formula & system & functional & remark & C 1s BE (vs. E$_{vac}$ of the adsorbate-free surface, one-point calibration to experiment) [eV] \\
\hline
OH-terminated α-cristobalite SiO$_{2}$(101) bearing 4.9 single Si–OH groups per square nanometer & C atom (in CH3Cl3W; bonded to 3 H and W) of the adsorbed product of the step O-WCl4* + AlMe3 → O-WMeCl3* + AlMe2Cl (earlier: WCl5 binds at O-H and loses Cl as HCl), surface concentration Γ = 0.61 nm⁻² & PBEsol ΔSCF on r2SCAN+rVV10 geometries & its lab check passed, but had no case like this; the product may have lower forms & 289.49 \\